1. carbon-depositing step CCHCHCHCHC* → CHCHCHCHC* + C* on the (111) face of iridium: rev-vdW-DF2 C–C separation in the transition state of the bond undergoing scission 2.23 Å, modulus of the imaginary harmonic frequency of the transition structure on a rigid slab 122 cm⁻¹, net Bader charge on the adsorbate in the activated complex -0.76 e, ZPE correction to the forward barrier -0.06 eV
2. elementary step CH3C(CH)O* + * → CH3CO* + CH* on Ru(0001): rev-vdW-DF2 C–C separation in the transition state of the bond undergoing scission 1.78 Å, modulus of the imaginary harmonic frequency of the transition structure on a rigid slab 459 cm⁻¹, net Bader charge on the adsorbate in the activated complex -0.77 e, ZPE correction to the forward barrier -0.08 eV
3. dissociation of adsorbed CHCHCHCCH into adsorbed CHCHCHC and CH on Ni/Si-terminated NiSi(010) (lattice parameters b < a < c): rev-vdW-DF2 (remark: the surface itself rearranges) C–C separation in the transition state of the bond undergoing scission 2.05 Å, modulus of the imaginary harmonic frequency of the transition structure on a rigid slab 239 cm⁻¹, net Bader charge on the adsorbate in the activated complex -2.98 e, ZPE correction to the forward barrier -0.07 eV
4. the reaction CCHCCHO* → CCHO* + CHC* on Mo(321): rev-vdW-DF2 C–C separation in the transition state of the bond undergoing scission 1.81 Å, modulus of the imaginary harmonic frequency of the transition structure on a rigid slab 335 cm⁻¹, net Bader charge on the adsorbate in the activated complex -2.67 e, ZPE correction to the forward barrier -0.09 eV
5. the reaction CCCHCH(O)O* → CHCC* + HCOO* on W(110): rev-vdW-DF2 C–C separation in the transition state of the bond undergoing scission 2.25 Å, modulus of the imaginary harmonic frequency of the transition structure on a rigid slab 427 cm⁻¹, net Bader charge on the adsorbate in the activated complex -2.39 e, ZPE correction to the forward barrier -0.09 eV
6. CCN(ads) → CN(ads) + C(ads) on mixed-terminated (Al/Rh) RhAl(110): rev-vdW-DF2 (remark: the surface itself rearranges; a lower path, on which other bonds change too, may exist) C–C separation in the transition state of the bond undergoing scission 1.99 Å, modulus of the imaginary harmonic frequency of the transition structure on a rigid slab 253 cm⁻¹, net Bader charge on the adsorbate in the activated complex -1.27 e, ZPE correction to the forward barrier -0.06 eV
7. elementary step CCHCHCO* + * → CHCHC* + CO* on Rh(211): rev-vdW-DF2 C–C separation in the transition state of the bond undergoing scission 1.77 Å, modulus of the imaginary harmonic frequency of the transition structure on a rigid slab 406 cm⁻¹, net Bader charge on the adsorbate in the activated complex -0.56 e, ZPE correction to the forward barrier -0.02 eV
8. step with initial state cyclo[C(CH2CH3)(O)CHCHCHCH]* and final state CH3CH2C(O)CHCHCHCH* on Co (0001): rev-vdW-DF2 C–C separation in the transition state of the bond undergoing scission 2.06 Å, modulus of the imaginary harmonic frequency of the transition structure on a rigid slab 188 cm⁻¹, net Bader charge on the adsorbate in the activated complex -1.09 e, ZPE correction to the forward barrier -0.05 eV
9. chain-C6(ad) → CCCC(ad) + C2(ad) on the Si termination of NbSi2(10-12), chain-C6: a chain of bare carbon atoms: rev-vdW-DF2 C–C separation in the transition state of the bond undergoing scission 2.07 Å, modulus of the imaginary harmonic frequency of the transition structure on a rigid slab 447 cm⁻¹, net Bader charge on the adsorbate in the activated complex -5.38 e, ZPE correction to the forward barrier -0.09 eV
10. bond scission of adsorbed C2H5 that gives CH3* and CH2* on the Si-terminated (111) surface of CoSi2: rev-vdW-DF2 C–C separation in the transition state of the bond undergoing scission 2.09 Å, modulus of the imaginary harmonic frequency of the transition structure on a rigid slab 469 cm⁻¹, net Bader charge on the adsorbate in the activated complex -0.68 e, ZPE correction to the forward barrier -0.08 eV
11. dissociation of adsorbed CHCHCHCHC into adsorbed CHCHCHCH and adsorbed atomic carbon on the Si-terminated (111) surface of C54 TiSi2: rev-vdW-DF2 (remark: the surface itself rearranges) C–C separation in the transition state of the bond undergoing scission 2.11 Å, modulus of the imaginary harmonic frequency of the transition structure on a rigid slab 249 cm⁻¹, net Bader charge on the adsorbate in the activated complex -3.74 e, ZPE correction to the forward barrier -0.09 eV
12. elementary step CH2CHCHCCHCH* + * → CHCHCCHCH* + CH2* on Cu(111): rev-vdW-DF2 (remark: the saddle has no imaginary mode on a rigid slab) C–C separation in the transition state of the bond undergoing scission 2.51 Å, net Bader charge on the adsorbate in the activated complex -1.43 e, ZPE correction to the forward barrier -0.14 eV